compound	space group	method	remark	highest zone-center phonon frequency [cm⁻¹]
LaTiSbO6	P312	PBE	without LO-TO splitting	644